First-principles data

Formula	Symmetry	Case	Method	Remark	Formation energy [eV atom⁻¹]
Fe2SnSi	P-6m2	-	GGA-PBEsol	-	-0.21
HfZrO4	P21/m	-	r²SCAN+rVV10	doubtful: it includes the strain energy of another functional's geometry	-3.89
TiZr2N3	P-3m1, trigonal	-	GGA-PBEsol	-	-1.93
W2ZnCdO8	P2, monoclinic	-	GGA-PBE	doubtful: it includes the strain energy of another functional's geometry	-1.87
Zn2Th3La	Fmm2, orthorhombic	-	GGA-PBEsol	-	-0.12
ZrHf4CN4	R3m, rhombohedral	-	SCAN	doubtful: it includes the strain energy of another functional's geometry	-1.82
Co2FeMnLa4Si4	I-42m, tetragonal	-	WC	doubtful: it includes the strain energy of another functional's geometry	-0.64
NbTa2Si6	C222, orthorhombic	-	GGA-PBE	-	-0.50
Au2Na4SbAs	Amm2, orthorhombic	-	revPBE+D3(BJ)	-	-0.44
CuCo4IrMoW	Pm, monoclinic	-	GGA-PBEsol	-	-0.05
Ge3SSeTe	P3m1	-	MACE-MPA-0 (machine-learned potential)	-	-0.16
α-MgCl2	R-3m	sheet, 1 layer	r²SCAN	doubtful: it includes the strain energy of another functional's geometry	-2.14
Li3Ga2AlO6	C2/m	-	MACE-MPA-0+D3(BJ) (machine-learned potential)	-	-2.46
Mn2PtPdCo2Fe2	R3m, rhombohedral	-	GGA-PBE	-	0.06
In6Al2As5PSb2	Imm2	-	r²SCAN	-	-0.37
1T-SnSe2	-	two-dimensional (2D) nanosheet, thickness 1 layer	LDA	doubtful: it includes the strain energy of another functional's geometry	-0.27